Computed values

Formula	Symmetry	System	Theory	Remark	γ_surf [J m⁻²]	lab value
Ruddlesden-Popper Ba2SnO4	I4/mmm	(001) surface, 19.8 Å film	PET-OMAD-S (machine-learned potential)	-	0.51	-
InGaPSb	R3m	(11-20) surface, 6.4 Å film	PET-OMAD-S (machine-learned potential)	-	0.42	-
hexagonal TiZrN2(11-20) slab	P-6m2, hexagonal	7.6 Å slab	PW91	doubtful: it includes the strain energy of another functional's geometry	2.69	-
B2 AlCo(110) slab	Pm-3m, cubic	5.9 Å slab	GGA-PBE	doubtful: it includes the strain energy of another functional's geometry	2.13	-
hexagonal W2TaN3(10-10) slab	P-62m, hexagonal	12.9 Å slab	PET-OMat-S (machine-learned potential)	-	1.82	-
tetragonal ZrHfO4(001) slab	P-421m, tetragonal	19.3 Å slab	PET-OMat-S (machine-learned potential)	-	1.63	-
fcc La(001) slab	Fm-3m, cubic	15.4 Å slab	GGA-PBEsol	-	0.82	-
PbFCl-type SrFBr(100) slab	-	10.5 Å slab	PET-MAD-S 1.6 (machine-learned potential)	-	0.54	-
cinnabar-type HgSe	P3121	(10-10) surface, 13.5 Å film	r²SCAN	-	0.32	-
diaspore (HAlO2)	-	(010) surface, 4.3 Å slab	GGA-PBE	doubtful: it includes the strain energy of another functional's geometry	1.43	HAlO2 (boehmite, Cmcm): mean surface energy 0.5 J/m²
orthorhombic ZnMgO2(010) slab	Pmc21, orthorhombic	22.4 Å slab	r²SCAN+rVV10	-	1.58	-
HfTi2N3	I4/mmm	(110) surface, 4.3 Å film	AM05	doubtful: it includes the strain energy of another functional's geometry	1.59	-